Computed values

According to rev-vdW-DF2, Ba2IrNZn (space group P4/mmm) has a formation energy of -0.50 eV/atom.
According to HSE06, Mo3Ti (space group Fm-3m) (remark: doubtful: it includes the strain energy of another functional's geometry) has a formation energy of -0.07 eV/atom.
According to PBEsol, Al2RhTi (space group P4mm) has a formation energy of -0.59 eV/atom.
At the N12 level, Ni2AgGe (space group P4/mmm) (remark: doubtful: it relaxed to a cell whose proportions differ from the given one's by over 8%) shows a formation energy of -0.13 eV/atom.
At the r²SCAN level, Nb2Sb3Ta (space group Imm2) shows a formation energy of -0.15 eV/atom.
According to OFR2, PtRh2V (space group P4/mmm) has a formation energy of -0.44 eV/atom.
According to HSE06, Ge10PbSn (space group Cm) has a formation energy of 0.10 eV/atom.
At the MACE-MPA-0 (machine-learned potential) level, AlGaIn2PSb3 (space group Pm) shows a formation energy of -0.12 eV/atom.
According to MACE-MPA-0 (machine-learned potential), Pb3Sn2CdTe6 (space group C2/m) has a formation energy of -0.37 eV/atom.
According to LDA, Hg4SSe2Te (space group C2/m) (remark: doubtful: it includes the strain energy of another functional's geometry) has a formation energy of -0.09 eV/atom.
According to r²SCAN, BCuMgRh2 (space group P4/mmm) has a formation energy of -0.38 eV/atom.
According to PET-OMat-S (machine-learned potential), ZrTa2Rh9 (space group P-3m1) has a formation energy of -0.64 eV/atom.
According to HSE06, AlBaCu2S4 (space group I-42m) has a formation energy of -1.07 eV/atom.
At the AM05 level, Cd2GaLiS4 (space group I-42m) shows a formation energy of -0.78 eV/atom.
According to r²SCAN, CMo2Si (space group Pmn21) has a formation energy of -0.10 eV/atom.
At the HSE06 level, Al2AsCuSe2 (space group I-4m2) shows a formation energy of -0.74 eV/atom.